Within PBEsol on HSE06 geometries, the Ca-vacancy pair (CaZr–VO) in monoclinic ZrO₂ (space group P2₁/c) (charge -1, spin 1/2, on the O site with 3 Zr at a mean 2.09 Å, about C1 symmetry, nucleus: Ca with 6 O at 2.19 to 2.36 Å, part of the defect, 4.06 Å from the atom with the most spin) (remark: the isotropic part lacks core polarization) is found to have an A_iso(⁴³Ca) of -17.2 MHz and an anisotropic ⁴³Ca hyperfine constant b (A∥ = a + 2b) of -1.77 MHz. Within PBEsol on HSE06 geometries, Ca on Hf's site next to N on O's site in monoclinic HfO2 (space group P21/c) (charge +1, spin 1, on the O site with 3 Hf at a mean 2.08 Å, about C1 symmetry, nucleus: Ca with 6 O at 2.14 to 2.43 Å and 1 N at 2.37 Å, part of the defect, 2.37 Å from the atom with the most spin) (remark: the isotropic part lacks core polarization) is found to have an A_iso(⁴³Ca) of -0.26 MHz and an anisotropic ⁴³Ca hyperfine constant b (A∥ = a + 2b) of -0.89 MHz. The Ca-vacancy pair (CaAl–VAl) in sapphire (Al₂O₃) (charge -3, spin 1/2, about C1 symmetry, nucleus: Ca with 6 O at 2.07 to 2.35 Å, part of the defect, 2.07 Å from the atom with the most spin) was studied in PBEsol on HSE06 geometries (remark: the isotropic part lacks core polarization), where its A_iso(⁴³Ca) equals -13.0 MHz and its anisotropic ⁴³Ca hyperfine constant b (A∥ = a + 2b) equals -4.10 MHz.